Computed values

Co<sub>2</sub>Fe<sub>13</sub>(40-1) slab in C2/m
functional: r²SCAN
surface energy γ: 2.64 J/m²

Pt<sub>3</sub>BaSi(001) slab in P4mm
functional: r²SCAN
surface energy γ: 1.17 J/m²

Sc2GeSe in R-3m, (10-17) surface
functional: r2SCAN+rVV10
surface energy γ: 1.11 J/m²

CrS(10-12) slab in P6<sub>3</sub>/mmc
functional: r²SCAN
surface energy γ: 0.60 J/m²

ZnCd<sub>2</sub>Te<sub>2</sub>Se(01-14) slab in P3m1
functional: r2SCAN+rVV10
surface energy γ: 0.41 J/m²

half-Heusler PdYSb(100) slab
functional: r²SCAN
remark: may be polar
surface energy γ: 1.15 J/m²

Zn<sub>3</sub>RhSr(110) slab in P4/nmm
functional: r²SCAN
surface energy γ: 1.00 J/m²

Au<sub>4</sub>NaF<sub>5</sub>(301) slab in I4/m
functional: r2SCAN+rVV10
remark: perhaps lowered by a distortion
surface energy γ: 0.41 J/m²

InZnAsS(11-20) slab in R3m
functional: r2SCAN+rVV10
surface energy γ: 0.50 J/m²

P<sub>2</sub>O<sub>3</sub>F<sub>4</sub>(311) slab in Cmcm
functional: r2SCAN+rVV10
remark: perhaps lowered by a distortion
surface energy γ: 0.07 J/m²

Li2Te in P63/mmc, (10-10) surface
functional: r²SCAN
remark: perhaps lowered by a distortion
surface energy γ: 0.18 J/m²

BiLaF<sub>6</sub>(100) slab in Amm2
functional: r2SCAN+rVV10
surface energy γ: 0.67 J/m²